Computed values

monoclinic LiO13Ta5 (Pc, No. 7) by r²SCAN => volume 11.7 Å³/atom
ThMo6Se8 (R-3) by r²SCAN => volume 20.8 Å³/atom
rhombohedral Ge7La14Na2Te8 (R-3m, No. 166) by r²SCAN => energy of formation -1.45 eV/atom
triclinic Ca2Hf3O8 (P-1, No. 2) by HSE => energy of formation -3.43 eV/atom
Ti3Sn (Fm-3m) by r²SCAN => shear modulus 44 GPa, Young's modulus 116 GPa
tetragonal AgSe4TlZn2 (I-42m, No. 121), neutral thallium vacancy by r²SCAN => change of the net moment by a vacancy 1.44 μB
triclinic Al3As5CdPb (P1, No. 1) by DD-r2SCANH with spin-orbit coupling => theoretical band gap 1.11 eV
trigonal P3Pa2Rb (P-3m1, No. 164) by r²SCAN (remark: the magnetic order is undecided) => largest atomic moment 0.08 μB, magnetisation 0.02 T, size of the spin polarisation at Fermi level 9 %, lead of parallel spins over the best other order 1 meV per magnetic atom
cubic perovskite CsCdF3 (Pm-3m) by r2SCAN+rVV10 => net moment 0.00 μB/atom
monoclinic Br2CdCl3Tl3 (C2/m, No. 12), (100)-oriented surface by r2SCAN+rVV10 => ionization energy 5.71 eV
Fe2Rh3Al (P-3m1) by r²SCAN => density 9.28 g/cm³, energy above competing phases 12 meV/atom, cohesive energy 5.42 eV/atom, states at Fermi level 0.80 per eV per atom
orthorhombic Ir4Sb3Sn (Pmmn, No. 59), (102)-oriented surface, slab: large by RPBE => adsorption energy of H by RPBE -0.52 eV, adsorption energy of S by RPBE -0.65 eV, adsorption energy of H less that of S by RPBE 0.14 eV
monoclinic B4Ba5F2O12Zn2 (C2/c, No. 15) by HSE => theoretical least direct gap 5.55 eV, theoretical band gap with spin-orbit coupling 5.49 eV
cubic K6Mo2O9 (Fm-3m, No. 225) by r2SCANh => volume 20.4 Å³/atom
monoclinic Ac4Cu2Te3 (C2/m, No. 12), (10-1)-oriented surface by r²SCAN => surface energy 0.57 J/m2
CdGa7Al7PbAs16 (C2) by r²SCAN => bulk modulus 70 GPa
cubic CaPb3 (Pm-3m, No. 221) by r²SCAN => energy of formation -0.41 eV/atom
cubic O7Sr8 (Fm-3m, No. 225), neutral strontium vacancy by r²SCAN => change of the net moment by a vacancy 0.00 μB
triclinic Al2O12Si4 (P-1, No. 2) by r2SCAN+rVV10 => net moment 0.00 μB/atom
CsIrPtSiAs (Imm2) by GGA-PBEsol => bulk modulus 55 GPa
monoclinic Ir3O8 (P2_1/c, No. 14) by r²SCAN => theoretical band gap 0.00 eV
tetragonal Cr2Si (I4/mmm, No. 139) by revTPSS => density 6.50 g/cm³, states at Fermi level 0.60 per eV per atom
tetragonal InLa2Rh2 (P4/mbm, No. 127) by r²SCAN => bulk modulus 85 GPa
triclinic BiKNaS2 (P-1, No. 2) by DD-r2SCANH with spin-orbit coupling => excess of the least direct gap over the band gap by DD-r2SCANH 0.06 eV